Computed values

With ωB97M-V/SMD//B3LYP-D4 with no outer waters, we obtain for aqueous [Ru(N2H4)(H2O)5]³⁺ (octahedral, doublet, ligand bound by 1 amine N; ligand, in any protonation state: hydrazine) a highest occupied orbital eigenvalue ε<sub>H</sub> of -10.571 eV, an orbital energy of the possibly diffuse LUMO of -1.658 eV, an implicit solvation energy of -1911.8 kJ mol⁻¹ and a molecular dipole moment referenced to the center of mass of 1.82 D.